* tetragonal Ti$_{2}$Ir (space group I4/mmm, no. 139): r²SCAN zz component of the Ti electric-field-gradient tensor in its principal axis system 1.66 ×10²¹ V/m², (V$_{xx}$ − V$_{yy}$)/V$_{zz}$ at the Ti site 0.00, magnitude of e²qQ/h at the Ti site 9.89 MHz, highest NQR transition frequency for Ti 2.12 MHz
* PbZr3O7 (space group P21/m): r²SCAN conduction-band density-of-states effective mass 1.2 m_e, effective DOS N$_{c}$ (T = 300 K) 3.4e+19 cm^-3, energy separation between the two lowest conduction bands 0.37 eV, valence-band hole effective mass 2.3 m_e, valence-band density-of-states effective mass 5.2 m_e, valence band effective density of states N$_{v}$ at room temperature 3e+20 cm^-3
* orthorhombic Y$_{2}$(CN$_{2}$)NCl (space group Cmmm, no. 65): r²SCAN hole mass parallel to the c-axis 0.65 m_e, hole eff. mass (b direction) 3.2 m_e, effective hole mass parallel to a 4.2 m_e
* orthorhombic Ca$_{2}$RuIrGe$_{2}$ (space group Ibam, no. 72): r²SCAN CIE 1976 lightness 73, CIELAB a* (+ red, − green) 4, CIELAB b* 10, CIE 1976 a,b chroma 10
* CaFeO(AsO4) (space group P212121): r2SCAN+U per-atom electron population of the occupied O(2p) states 5.1, occupied O 2p band centre relative to the VBM -3.20 eV
* triclinic Fe$_{6}$Ti$_{4}$O$_{15}$ (space group P$\bar{1}$, no. 2): r2SCAN+U enthalpy of formation -2.40 eV atom⁻¹
* orthorhombic BaTeS$_{2}$ (space group Imm2, no. 44): r2SCAN+rVV10 per-atom electron population of the occupied Ba(5p) states 6.0, occupied Ba 5p band centre relative to the VBM -12.91 eV, per-atom electron population of the occupied Te(5s) states 1.8, occupied Te 5s band centre relative to the VBM -11.79 eV, per-atom electron population of the occupied Te(5p) states 3.9, per-atom electron population of the occupied S(3p) states 4.9
* orthorhombic BaS$_{3}$ (space group Aea2, no. 41): r2SCAN+rVV10 ⟨q$_{Bader}$⟩(Ba) 1.51 e, ⟨q$_{Bader}$⟩(S) -0.50 e